Au2Ag2In (P3m1)
functional: DFT (PBE)
density of states within about 0.2 eV of the Fermi level: 0.289 states/eV per atom

ZrTi2N2O (I4mm)
functional: RPBE
density of states within about 0.2 eV of the Fermi level: 0.528 states/eV per atom

MnAl (Pm-3m)
functional: LAK
density of states within about 0.2 eV of the Fermi level: 0.461 states/eV per atom
mean Fermi velocity: 5.635 10⁵ m/s
spin polarisation near the Fermi level: -50.39 %
largest spin moment on one atom: 3.578 μB
experimental value: MnAl (τ, P4/mmm): ordered moment = 1.94 μB (for Mn)

B11 TiAg (P4/nmm)
functional: DFT (r2SCAN)
density of states within about 0.2 eV of the Fermi level: 0.407 states/eV per atom

Zr2SnPtTe8, sheet
functional: DFT-LDA
density of states within about 0.2 eV of the Fermi level: 0.395 states/eV per atom

In3NAs2 (P3m1), lattice fixed to that of In3NP2
functional: DFT (r2SCAN)
density of states within about 0.2 eV of the Fermi level: 0.095 states/eV per atom

MgAuGa (P-62m), -1% equibiaxial strain in (11-20)
functional: MS2
density of states within about 0.2 eV of the Fermi level: 0.280 states/eV per atom

Nb2SiAs (P63/mmc)
functional: DFT-LDA
density of states within about 0.2 eV of the Fermi level: 0.425 states/eV per atom

L12 Au3Cu, +2% [001] uniaxial strain, lateral dimensions fixed
functional: WC
remark: doubtful
density of states within about 0.2 eV of the Fermi level: 0.335 states/eV per atom

CSi2 (I4/mmm)
functional: DFT-LDA
density of states within about 0.2 eV of the Fermi level: 0.492 states/eV per atom

CoPdSi2 (P21), uniaxial [100] strain of +1.2%
functional: DFT (PBEsol)
density of states within about 0.2 eV of the Fermi level: 0.423 states/eV per atom
energy relative to the unstrained cell: 0.786 meV/atom
uniaxial stress, positive in tension: 1.637 GPa

YRe2SiC (Cmcm), shear strain of +1.2% between the [010] and [001] directions
functional: DFT (PBEsol)
density of states within about 0.2 eV of the Fermi level: 0.423 states/eV per atom
energy relative to the unstrained cell: 0.597 meV/atom
shear stress: 1.015 GPa

TiMo (Cmmm), +1% biaxial strain in (001), no Poisson relaxation
functional: revPBE
density of states within about 0.2 eV of the Fermi level: 1.223 states/eV per atom
mean Fermi velocity: 4.322 10⁵ m/s

B2 YRh (Pm-3m), -2.25% uniaxial strain along [001], other dimensions held
functional: DFT (PBEsol)
density of states within about 0.2 eV of the Fermi level: 0.493 states/eV per atom
energy relative to the unstrained cell: 4.293 meV/atom
uniaxial stress, positive in tension: -3.481 GPa

ZrNb2MoN4 (Cm)
functional: DFT (r2SCAN)
density of states within about 0.2 eV of the Fermi level: 0.298 states/eV per atom

Al4C2Ge (R3m), at 4 gigapascals
functional: revTPSS
density of states within about 0.2 eV of the Fermi level: 0.266 states/eV per atom

WP (P63/mmc)
functional: DFT (r2SCAN)
density of states within about 0.2 eV of the Fermi level: 0.357 states/eV per atom
mean Fermi velocity: 7.132 10⁵ m/s
energy relative to the WC type structure: 78.45 meV/atom

ordered Zr0.25Hf0.75Si (Pmm2)
functional: DFT (PBEsol)
remark: doubtful
density of states within about 0.2 eV of the Fermi level: 0.468 states/eV per atom

ordered Ge0.75Sn0.25 (P-6m2)
functional: DFT (PBEsol)
density of states within about 0.2 eV of the Fermi level: 0.452 states/eV per atom

LaPbAlNbO6 (F-43m), at 20 gigapascals
functional: DFT (r2SCAN)
density of states within about 0.2 eV of the Fermi level: 0.474 states/eV per atom

HfZrNb2N4 (Pmm2)
functional: DFT (r2SCAN)
density of states within about 0.2 eV of the Fermi level: 0.416 states/eV per atom

Ru
functional: rev-vdW-DF2
density of states within about 0.2 eV of the Fermi level: 0.827 states/eV per atom

Pd4SiGe3 (Pm)
functional: optB88-vdW
density of states within about 0.2 eV of the Fermi level: 0.314 states/eV per atom

Ru2Ni (P4/nmm), +2% biaxial strain in the (100) plane
functional: DFT (PBEsol)
density of states within about 0.2 eV of the Fermi level: 1.304 states/eV per atom
energy relative to the unstrained cell: 17.39 meV/atom
mean in-plane stress, positive in tension: 10.92 GPa